Calculated properties

| formula | space group | theory | ΔH_f [eV per atom] |
|---|---|---|---|
| LiYTe2 | #164 | MACE-MPA-0 (machine-learned potential) | -1.33 |
| WAg | P4/nmm | DFT (PBEsol) | 0.43 |